Ti on Al's site in a stack of amorphous Al2O3 between Ru(0001) electrodes, 2.3 Å from the outermost atomic plane of the electrode at interface 1, coordinated by 3 O and 2 Ru, 10.5×10¹³ cm⁻² by HSE06 hybrid DFT (remark: one site in one model; run without spin; a hybrid's energy for a metal is a doubtful reference; not checked against measurements) → formation energy at the electrode's Fermi level (against hcp Ti and fcc Al) 0.07 eV
La replacing Ti in the TiN(001)/m-HfO2(010)/TiN(001) stack with 7.5 additional O per square nanometre, in the interfacial atomic layer of the electrode at interface 1, 5 N and 1 O nearest neighbours, areal density 9.4×10¹³ cm⁻² by GGA-PBEsol (remark: one site in one model; not checked against measurements) → E_form at the electrode E_F vs. dhcp La and hcp Ti 0.19 eV